| Formula | Symmetry | Method | Enthalpy of formation [eV/atom] |
|---|---|---|---|
| ZnBiP | I212121, orthorhombic | hybrid DFT (HSE06) | 0.00 |
| BSF | Amm2, orthorhombic | r2SCAN+D3(BJ) | -1.58 |